Calculated properties

4H-SiC, Ga-C pair (Ga_Si–C_i), 4H polytype, charge +1, on the Si site with 4 C at 1.89 to 1.90 Å and the C site with 4 Si at 1.89 Å, atom: Si with 4 C at 1.85 to 1.87 Å, 2.6 Å from the defect
functional: r²SCAN ΔSCF
remark: such values missed their lab check; the frozen core may make Si's shifts 10 to 20% too large
Si 2p XPS chemical shift vs. the equivalent site in the defect-free crystal: 0.82 eV
Si 2p core-level shift with respect to the site-averaged pristine bulk value: 0.84 eV
Si 2p BE shift due to initial-state effects, relative to the same lattice site in the pristine bulk: 0.84 eV
final-state term of the Si 2p CLS (referenced to the equivalent site in the defect-free bulk): -0.02 eV

gaseous TiF4(OMe2), name: (dimethyl ether)tetrafluorotitanium
functional: G0W0@ωB97X-D3(BJ)//ωB97X-D3(BJ)
remark: not checked against measurements
BE of occupied level 1 (levels counted from the highest, degeneracies grouped): 11.9 eV
BE of occupied level 2 (levels counted from the highest, degeneracies grouped): 13.7 eV
BE of occupied level 3 (levels counted from the highest, degeneracies grouped): 14.2 eV
BE of occupied level 4 (levels counted from the highest, degeneracies grouped): 14.3 eV
BE of occupied level 5 (levels counted from the highest, degeneracies grouped): 14.7 eV
BE of occupied level 6 (levels counted from the highest, degeneracies grouped): 15.0 eV

initially clean Si(111)-(2×2) adatom–rest-atom surface after adsorption of 2.6 Cl atoms per nm², removal of one surface atom as SiCl(g), cell area 1.53 nm²
functional: rev-vdW-DF2//r²SCAN+rVV10
remark: not checked against measurements; a rebuilt layer, which a real surface needn't reach; an upper bound
ΔE_rem (minimum over sites found, any ligands supplied by the surface): 4.58 eV

Ti (P63/mmc), free-standing 1.02 nm diameter [10-10] nanowire, 24 atoms per repeat, 300 K, current along the wire, by projection on atomic spheres
functional: r²SCAN
remark: magnetic here, unlike the bulk, perhaps spuriously; a lower magnetic state may have been missed
fraction of the ballistic conductance carried by undercoordinated atoms: 79.0 %

Ge on Ta's site in amorphous Ta40W35Si25, mean over sites
functional: r²SCAN
remark: not checked against measurements; a learned potential made the glass; only 1 site gave a value; sites were chosen for an easy hop of the host's atom
defect-pair binding energy with a neighbouring V_Ta (positive: attractive, negative: repulsive): 0.31 eV
migration energy for exchange with a neighbouring Ta vacancy: 0.13 eV
vacancy-mechanism activation energy referenced to Ta self-diffusion, ΔEm − Eb with Eb positive for attraction: -0.66 eV

a single Mg adatom on bare InAs(110)
functional: transition-state theory on rev-vdW-DF2 with r²SCAN+rVV10's prefactor
remark: the same calculation in r2SCAN+rVV10 missed its lab check on barriers; the adatom is metastable, as it's lower once it enters or rearranges the surface
k_hop per path along the easiest direction (T = 25 °C): 130 s⁻¹
k_hop per path along the easiest direction (T = 100 °C): 17000 s⁻¹
k_hop per path along the easiest direction (T = 250 °C): 4.7e+06 s⁻¹
k_hop per path along the easiest direction (T = 400 °C): 1.1e+08 s⁻¹

near-interfacial O_i defect in an a-HfO2/a-InGaZn4O7 stack, interface 2, 1.6 Å deep in a-HfO2, charge +2 bonded to 1 O, charge -2 bonded to 1 Hf + 1 In + 2 Zn
functional: TASK
remark: one site in one model; the defect moves or rebonds away from this site; its depth differs with its charge; the same calculation in HSE06 missed its lab check
effective U for charge state 0: -0.26 eV
effective U for charge state -1: 0.28 eV

amorphous In-Zn oxide (In:Zn = 2:1), O atom (bonded to 3 In; 3.86 Å from the defect) at an O vacancy holding two H (charge +2; as one H on metal and a hydroxyl; the missing O was bonded to 2 In and 2 Zn; nearest metals Zn at 2.2 Å, In at 2.2 Å, Zn at 2.3 Å, In at 2.6 Å and In at 2.9 Å)
functional: LAK on r²SCAN geometries
remark: such values missed their lab check; a learned potential made the glass; includes a lasting rearrangement of the glass
¹⁷O quadrupolar coupling constant C_Q: 4.44 MHz

ZnO, Cu-Na pair (CuZn–NaZn), charge 0, Cs symmetry, atom: the defect's Na, with 4 O as neighbours
functional: HSE06 at r²SCAN's lattice
Einstein frequency along the stiffest axis (all other atoms fixed): 288 cm^-1

Hf on the Si site near the interface of HfO2 on Si(001), 8.1 Å into the Si from interface 2, the lower (001) face of Si against HfO2, at a site bonded to 4 Si
functional: r²SCAN
remark: one site in one model; one charge is only metastable; includes a wider rearrangement of the stack; its depth differs with its charge
E(+2/+1) − EV, with EV of Si: -0.07 eV
E(+2/0) − EV, with EV of Si: -0.30 eV
E(+1/0) − EV, with EV of Si: -0.52 eV

H2O* on Al/Ru-terminated RuAl(110)
functional: r²SCAN+rVV10//rev-vdW-DF2
remark: the same calculation in rev-vdW-DF2 missed its lab check; the slab's lower magnetic state isn't used
adsorbate binding energy (negative = attractive): -0.66 eV

Ti-site co-substituted CaTiO3 perovskite (1 Ga + 1 Ta, 8-f.u. cell), lowest-energy configuration found, zero stress, space group P1, pseudocubic axes with a ≤ b ≤ c
functional: PBEsol on r²SCAN+rVV10 geometries
remark: not checked against measurements
average Born effective charge of Ca along the a axis: 2.42 e
bb component of the Born effective charge tensor averaged over Ca sites: 2.47 e
Born effective charge along c averaged over all Ca ions: 2.46 e
average Born effective charge of Ti along the a axis: 6.58 e
bb component of the Born effective charge tensor averaged over Ti sites: 6.86 e
Born effective charge along c averaged over all Ti ions: 6.50 e

bare Mo(110), ordered monolayer of the alcohol C8H18O (R-OH → RO* + ½ H2, R = octyl), 3.58 molecules per nm², 1 per cell
functional: optB88-vdW on rev-vdW-DF2 geometries
remark: this kind of calculation missed its lab check; such changes were mostly too negative; noisy by about 0.05 eV
ΔΦ: -1.65 eV

Ir solute at the CSL-matched Cu(111)‖Ru(0001) interface, area per solute 0.72 nm², surface cell ratio 13:12, relative rotation 16.1°, residual Ru strain -2.7% / -2.7%
functional: r²SCAN
remark: this method missed its lab check; an idealized interface, with no sites tried inside the Ru; the conductor would break within itself first
effect of solute on work of separation, per solute atom, Rice-Wang (positive = cohesion-enhancing, negative = embrittling), Cu-side fracture surface carrying the solute: 0.32 eV
ΔW_sep per unit area, solute staying with the Cu slab on separation: 0.07 J/m^2

CH3I adsorbed on Al-terminated NiAl(100)
functional: rev-vdW-DF2
ΔE_ZPE upon adsorption: 0 eV
sum of net atomic Bader charges over the adsorbate: -0.26 e
change in work function due to adsorption of one adsorbate per 1.0 nm²: -0.49 eV
highest harmonic wavenumber of the adsorbate: 3103 cm^-1

GaN, Mn-F pair (Mn_Ga–F_i), charge 0, spin 3/2, about Cs symmetry, nucleus: Ga with 4 N at 1.93 to 1.94 Å, 3.26 Å from the atom with the most spin, mean of 2 alike
functional: HSE06
⁶⁹Ga nuclear quadrupole coupling eQV_zz/h: 4.61 MHz
asymmetry parameter η: 0.45
spin-up minus spin-down electron count in the atom's Voronoi cell: 0.009 electrons
atomic s spin population ρs (PAW sphere): 0.004 electrons
l = 1 component of the spin population in the atom's PAW sphere: 0.008 electrons
d-orbital spin population in the atom's PAW sphere: -0.001 electrons

the reaction SiHCl3* → SiHCl2* + Cl* on Si-terminated TaSi2(10-12) precovered with 6.5 I per nm², 1.53 nm² cell
functional: RPBE//rev-vdW-DF2
remark: the surface itself rearranges; the layer rearranges into a higher form than its reference, and a lower one may exist; the search may have missed a lower arrangement of the layer
energy of the activated complex relative to the reactant in the gas phase: 4.05 eV

gas-phase reaction TiF2I2 + HF → TiF3I + HI
functional: ωB97M-V//ωB97X-D3(BJ)
remark: this method missed its lab check on activation energies
activation enthalpy at 298 K relative to the separated reactants on the singlet surface: 24.1 kJ/mol

CH2C(O)CHCC adsorbed on Rh(100)
functional: optB88-vdW//rev-vdW-DF2
remark: the same calculation in rev-vdW-DF2 missed its lab check
formation energy w.r.t. CH4(g) + H2O(g) + H2(g): 4.92 eV

one Ca atom on free-standing monolayer 1H-MoTe2 with two Te vacancies, one in each face and as close as they can be
functional: RPBE on r²SCAN+rVV10 geometries
remark: the same calculation in r2SCAN+rVV10 missed its lab check
binding energy at the most stable site, relative to the free atom (positive = bound): 2.43 eV
energy of the transition state for crossing the sheet, with the free atom as zero: -1.24 eV
energy change from an adatom on the pristine sheet to the most stable site: -1.97 eV
relative energy of the pass-through transition state (zero: adatom on pristine sheet): -0.78 eV

the reaction chd* → cyclo[CH2CHCHCHCHCH]* + H* on Ir(111) precovered with 1.9 hfac per nm², 1.61 nm² cell, chd: 1,3-cyclohexadiene, hfac: hexafluoroacetylacetonate
functional: rev-vdW-DF2
remark: this method missed its lab check on clean surfaces' barriers
Ea from the adsorbed reactant: 0.45 eV

amorphous In-Ga-Zn oxide (In:Ga:Zn = 10:1:1), O atom (bonded to 2 In and 1 Zn; 3.30 Å from the defect) at an O vacancy holding one H (charge -1; as H on metal; the missing O was bonded to 3 In and 1 Zn; nearest metals In at 2.1 Å, In at 2.1 Å, Zn at 2.2 Å, In at 2.6 Å and Zn at 3.7 Å)
functional: HSE06 on r²SCAN geometries
remark: such values missed their lab check; a learned potential made the glass; it may ionize in a larger cell; metals trap two of the electrons, and in HSE06 such forms are almost never as stable as charge +1
¹⁷O quadrupolar coupling constant C_Q: -5.53 MHz

decomposition of adsorbed SiCl2CH3 to adsorbed CH3 and adsorbed SiCl2 on the W(110) surface
functional: harmonic transition-state theory on optB88-vdW//rev-vdW-DF2
remark: the same calculation in rev-vdW-DF2 missed its lab check on barriers; only an estimate, as no saddle converged; further bonds break past the saddle
log10 of the forward rate constant in s⁻¹ at 200 °C: 2.1
log10 of the forward rate constant in s⁻¹ at 300 °C: 4.1
log10 of the forward rate constant in s⁻¹ at 400 °C: 5.4
300 °C reverse rate constant per site at unit coverages, log10(k/s⁻¹): 4.7

Si3N4 on the polar faces of Al0.25Ga0.75N, N atom (bonded to 1 H at 1.01 Å and 3 Ga at 1.95 to 1.96 Å; bonded to the added H; 4.0 Å into the Al0.25Ga0.75N from the interface at the metal face (0001) of Al0.25Ga0.75N) at interstitial H (charge +1; 3.9 Å into the Al0.25Ga0.75N from the interface at the metal face (0001) of Al0.25Ga0.75N) in a stack
functional: r²SCAN ΔSCF on HSE06 geometries
remark: atoms' shifts narrowly missed their lab check; one small model of the interface
EB(N 1s) − ⟨EB⟩(N 1s inside defect-free Al0.25Ga0.75N): 1.34 eV